{"formula": "Ti4NiRh", "sg": "P4/mmm", "case": "-2% biaxial strain in the (001) plane", "xc": "r2SCAN", "a-axis lattice constant [Å]": 2.968, "c [Å]": 9.970, "density [g/cm³]": 6.674, "mean distance to the closest neighbouring atom [Å]": 2.631, "shortest center-to-vertex distance in the Rh coordination polyhedron [Å]": 2.660, "longest Rh–X distance (X = first-shell neighbor) [Å]": 2.660}
{"formula": "rhombohedral Al7P4Sb3", "sg": "R3m", "xc": "r2SCAN", "a-axis lattice constant [Å]": 4.078, "c [Å]": 70.33, "density [g/cm³]": 3.336, "mean distance to the closest neighbouring atom [Å]": 2.444}
{"formula": "trigonal Ga6NP5", "sg": "P3m1", "case": "+0.5% (0001) biaxial strain", "xc": "r2SCAN", "a-axis lattice constant [Å]": 3.779, "c [Å]": 18.34, "density [g/cm³]": 4.301, "mean distance to the closest neighbouring atom [Å]": 2.261, "shortest center-to-vertex distance in the Ga coordination polyhedron [Å]": 1.959, "longest Ga–X distance (X = first-shell neighbor) [Å]": 2.354}
{"formula": "trigonal HgMg2S2Te", "sg": "P3m1", "case": "under uniaxial strain of +0.5% in the [0001] direction", "xc": "r2SCAN", "a-axis lattice constant [Å]": 4.229, "c [Å]": 20.86, "density [g/cm³]": 4.532, "mean distance to the closest neighbouring atom [Å]": 2.532, "shortest center-to-vertex distance in the Te coordination polyhedron [Å]": 2.710, "longest Te–X distance (X = first-shell neighbor) [Å]": 2.847}
{"formula": "tetragonal Ta6Mo", "sg": "I4/mmm", "case": "external pressure of 1.5 GPa", "xc": "r2SCAN", "a-axis lattice constant [Å]": 3.260, "c [Å]": 23.17, "density [g/cm³]": 15.94, "mean distance to the closest neighbouring atom [Å]": 2.821, "shortest center-to-vertex distance in the Ta coordination polyhedron [Å]": 2.786, "longest Ta–X distance (X = first-shell neighbor) [Å]": 3.393}
{"formula": "μ-Ta7Co6", "xc": "r2SCAN", "a-axis lattice constant [Å]": 4.935, "c [Å]": 26.04, "density [g/cm³]": 14.70, "mean distance to the closest neighbouring atom [Å]": 2.540, "shortest center-to-vertex distance in the Co coordination polyhedron [Å]": 2.410, "longest Co–X distance (X = first-shell neighbor) [Å]": 3.007}
{"formula": "stannite Cu2CdSnTe4", "observed": "a = 6.198, c = 12.256 Å (stannite, 300 K), density 6.1318 g/cm³ (tetragonal, calculated from lattice parameters, X-ray diffraction)", "xc": "r2SCAN", "a-axis lattice constant [Å]": 6.255, "c [Å]": 12.37, "density [g/cm³]": 5.958, "mean distance to the closest neighbouring atom [Å]": 2.645, "shortest center-to-vertex distance in the Te coordination polyhedron [Å]": 2.585, "longest Te–X distance (X = first-shell neighbor) [Å]": 2.841}
{"formula": "tetragonal Ta3Ni4", "sg": "I4/mmm", "case": "+0.8% (110) biaxial strain", "xc": "r2SCAN", "a-axis lattice constant [Å]": 3.146, "c [Å]": 19.54, "density [g/cm³]": 13.36, "mean distance to the closest neighbouring atom [Å]": 2.568, "shortest center-to-vertex distance in the Ta coordination polyhedron [Å]": 2.568, "longest Ta–X distance (X = first-shell neighbor) [Å]": 3.171}
{"formula": "tetragonal Ti5In4", "sg": "I4/mmm", "xc": "PBEsol", "a-axis lattice constant [Å]": 10.09, "c [Å]": 3.273, "density [g/cm³]": 6.965, "mean distance to the closest neighbouring atom [Å]": 2.836}
{"formula": "monoclinic Sn3PbO8", "sg": "Pm", "case": "+1% (001) biaxial strain", "xc": "r2SCAN", "a-axis lattice constant [Å]": 5.496, "lattice parameter b [Å]": 3.410, "c [Å]": 7.805, "density [g/cm³]": 7.849, "mean distance to the closest neighbouring atom [Å]": 2.119, "shortest center-to-vertex distance in the Sn coordination polyhedron [Å]": 2.095}
{"formula": "orthorhombic ordered Sn0.5Si0.5C3", "sg": "Amm2", "case": "under uniaxial strain of -1% in the [010] direction", "xc": "r2SCAN+rVV10", "a-axis lattice constant [Å]": 2.528, "lattice parameter b [Å]": 7.238, "c [Å]": 13.67, "density [g/cm³]": 2.905, "mean distance to the closest neighbouring atom [Å]": 1.542, "shortest center-to-vertex distance in the Sn coordination polyhedron [Å]": 2.213}
{"formula": "rhombohedral In3Al2N2P3", "sg": "R3m", "xc": "r2SCAN", "a-axis lattice constant [Å]": 3.790, "c [Å]": 46.46, "density [g/cm³]": 4.476, "mean distance to the closest neighbouring atom [Å]": 2.215, "shortest center-to-vertex distance in the In coordination polyhedron [Å]": 2.158, "longest In–X distance (X = first-shell neighbor) [Å]": 2.559}
{"formula": "cubic Nb15In", "sg": "Pm-3m", "xc": "r2SCAN", "a-axis lattice constant [Å]": 6.628, "density [g/cm³]": 8.604, "mean distance to the closest neighbouring atom [Å]": 2.833, "shortest center-to-vertex distance in the In coordination polyhedron [Å]": 2.945, "longest In–X distance (X = first-shell neighbor) [Å]": 3.314}
{"formula": "tetragonal Y4Hf3", "sg": "I4/mmm", "case": "+1% (001) biaxial strain", "xc": "r2SCAN", "a-axis lattice constant [Å]": 3.317, "c [Å]": 35.64, "density [g/cm³]": 7.546, "mean distance to the closest neighbouring atom [Å]": 3.254, "shortest center-to-vertex distance in the Hf coordination polyhedron [Å]": 3.095, "longest Hf–X distance (X = first-shell neighbor) [Å]": 3.449}
{"formula": "monoclinic Sc3RhGaAl2SnGe", "sg": "Pm", "xc": "r2SCAN", "a-axis lattice constant [Å]": 6.780, "lattice parameter b [Å]": 4.110, "c [Å]": 6.798, "density [g/cm³]": 5.576, "mean distance to the closest neighbouring atom [Å]": 2.665}
{"formula": "tetragonal Fe5GaIn2", "sg": "P4/mmm", "case": "external pressure of 20 GPa", "xc": "r2SCAN", "a-axis lattice constant [Å]": 6.067, "c [Å]": 5.552, "density [g/cm³]": 9.402, "mean distance to the closest neighbouring atom [Å]": 2.504, "shortest center-to-vertex distance in the Fe coordination polyhedron [Å]": 2.451, "longest Fe–X distance (X = first-shell neighbor) [Å]": 3.034}
{"formula": "Hf3Ti2Se9Te", "sg": "P3m1", "case": "-3% uniaxial strain along [11-20]", "xc": "r2SCAN+D3(BJ)", "a-axis lattice constant [Å]": 3.682, "c [Å]": 31.15, "density [g/cm³]": 6.797, "mean distance to the closest neighbouring atom [Å]": 2.614, "shortest center-to-vertex distance in the Te coordination polyhedron [Å]": 2.778, "longest Te–X distance (X = first-shell neighbor) [Å]": 2.801}
{"formula": "monoclinic Pd2PtC2", "sg": "C2", "case": "-3% (010) biaxial strain", "xc": "r2SCAN", "a-axis lattice constant [Å]": 9.619, "lattice parameter b [Å]": 5.908, "c [Å]": 5.031, "density [g/cm³]": 11.64, "mean distance to the closest neighbouring atom [Å]": 2.028, "shortest center-to-vertex distance in the Pd coordination polyhedron [Å]": 2.004}
{"formula": "monoclinic Mg4La4N4SO3", "sg": "Cm", "xc": "HSE06", "a-axis lattice constant [Å]": 11.62, "lattice parameter b [Å]": 7.686, "c [Å]": 8.272, "density [g/cm³]": 4.683, "mean distance to the closest neighbouring atom [Å]": 2.140, "interaxial angle β in the conventional cell [°]": 130.7}
{"formula": "rhombohedral TiMoS3Se", "sg": "R3m", "xc": "r2SCAN+D3(BJ)", "a-axis lattice constant [Å]": 3.282, "c [Å]": 36.64, "density [g/cm³]": 4.649, "mean distance to the closest neighbouring atom [Å]": 2.435}
{"formula": "Mg2GeSiO6", "sg": "Cc", "xc": "r2SCAN", "a-axis lattice constant [Å]": 9.505, "lattice parameter b [Å]": 8.886, "c [Å]": 5.075, "density [g/cm³]": 3.886, "mean distance to the closest neighbouring atom [Å]": 1.746, "interaxial angle β in the conventional cell [°]": 102.0}
{"formula": "rhombohedral Sc3IrO", "sg": "R-3c", "xc": "r2SCAN", "a-axis lattice constant [Å]": 6.135, "c [Å]": 14.90, "density [g/cm³]": 7.037, "mean distance to the closest neighbouring atom [Å]": 2.290}
{"formula": "In5GaP6", "sg": "P3m1", "case": "+1% biaxial strain in the (0001) plane", "xc": "r2SCAN", "a-axis lattice constant [Å]": 4.153, "c [Å]": 20.23, "density [g/cm³]": 4.559, "mean distance to the closest neighbouring atom [Å]": 2.517, "shortest center-to-vertex distance in the P coordination polyhedron [Å]": 2.376, "longest P–X distance (X = first-shell neighbor) [Å]": 2.572}
{"formula": "SrAuAs", "sg": "P-6m2", "case": "at 1.5 GPa", "xc": "r2SCAN", "a-axis lattice constant [Å]": 4.457, "c [Å]": 12.69, "density [g/cm³]": 8.201, "mean distance to the closest neighbouring atom [Å]": 2.818, "shortest center-to-vertex distance in the Sr coordination polyhedron [Å]": 3.303, "longest Sr–X distance (X = first-shell neighbor) [Å]": 3.368}